| compound | symmetry | case | method | remark | surface energy γ [J/m2] |
|---|---|---|---|---|---|
| (121)-oriented MgCoIrS₄ surface | Imma | nonmagnetic calculation | r2SCAN | - | 1.07 |
| Pd2InSb | P4/mmm | (100) surface | PBEsol | - | 0.60 |
| (110)-oriented FeCo₅Ga₄ surface | P4/mmm | - | r2SCAN | - | 1.76 |
| (110)-oriented FeCoNi₆ surface | Fm-3m | - | r2SCAN | - | 2.59 |
| Mg5Zn3Se16 | R-3 | (01-12) surface | r2SCAN | - | 0.34 |
| (110)-oriented La₃BiSe₃ surface | Pm-3m | - | r²SCAN+rVV10 | - | 0.52 |
| (100)-oriented MgGaSbSe surface | Pmm2 | - | r²SCAN+rVV10 | - | 0.69 |
| (11-20)-oriented Zn₄Zr₃TiN₈ surface | P3m1 | - | PBEsol | - | 1.81 |
| (100)-oriented KTaSb₂O₆ surface | Pc | - | r2SCAN | - | 0.29 |
| (10-12)-oriented LiPdGa surface | P-3m1 | - | r2SCAN | - | 1.07 |
| (116)-oriented InAl₂BiSb₂ surface | Imm2 | - | r²SCAN+rVV10 | - | 0.61 |
| (100)-oriented LiTi₃N₄ surface | Pm-3m | - | r2SCAN | - | 1.29 |
| (01-15)-oriented rhombohedral BiI₃ surface | - | - | r²SCAN+rVV10 | - | 0.19 |
| (01-12)-oriented Gd₂Fe₃Ni₇ surface | R3m | - | r2SCAN | - | 1.68 |
| CaGa2O4 | P21/c | (100) surface | r2SCAN | - | 1.16 |
| (0001)-oriented SnSb₂Te₄ surface | R-3m | - | r²SCAN+rVV10 | - | 0.16 |
| (010)-oriented RhIrSe₃ surface | Pca2₁ | - | r²SCAN+rVV10 | - | 0.89 |
| (10-12)-oriented ZnMoN₂ surface | P6₃mc | - | r2SCAN | may be polar | 2.11 |
| (203)-oriented CS₂ surface | Cmce | - | r²SCAN+rVV10 | - | 0.11 |
| (103)-oriented Mg₈GeSb surface | P4mm | - | r²SCAN+rVV10 | - | 0.80 |
| (01-18)-oriented SrLa₂Si₂S₂ surface | R-3m | - | PBEsol | - | 0.76 |
| Os7Ga12Al12 | Pm-3 | (211) surface | r2SCAN | perhaps lowered by a distortion | 1.41 |
| (113)-oriented Ta₂WRe surface | Cmmm | - | r2SCAN | - | 3.37 |
| (NO)(B2F7) | P21 | (001) surface | r²SCAN+rVV10 | - | 0.17 |